Task: estimate the r²SCAN+rVV10 result for SiH3(NMe2) adsorbed on bare cubic TaN(100), distorted (not dissociated, surface concentration 0.65E14 cm-2) (remark: the thin slab distorts; the surface is metastable, as it has a lower form).
Answer: deformation energy of the surface 0.44 eV, deformation energy of the adsorbate 2.47 eV, interaction energy of the deformed adsorbate and surface -5.27 eV and nonlocal dispersion term of the adsorption energy -0.58 eV

Task: estimate the optB86b-vdW result for 2L MoS2 (3R, AbA/BcB) (in-plane lattice strained -1% along both axes, site letters run upward, cations lowercase and anions uppercase) (remark: not checked against measurements; sensitive to the choice of valence shells).
Answer: interlayer spacing between the facing atomic planes 3.061 Å

Task: estimate the HSE06 result for the point defect Cr(i) in cuprite Cu2O (remark: a lower state may be missing; a further charge may be stable; this method missed its lab check).
Answer: lowest stable charge 0.00 e

Q: What does r²SCAN give for the point defect Ce(Ga) in beta-Ga2O3 (4i site, CN = 6 (O), mean d = 2.00 Å)?
A: The Bader charge of the Ce atom (defect charge +1) is 2.41 e.